First-principles data

compound & functional & remark & inter-sample standard deviation of the long-range activation barrier for migration from the deepest site, charge state +1 [eV] \\
\hline
interstitial hydrogen in amorphous indium hafnium zinc oxide (In:Hf:Zn = 3:1:2) & HSE06 (relaxed in HSE06) & a learned potential made the glass; the activation energy is too high, to judge by measurements on In-Ga-Zn oxides & 0.20 \\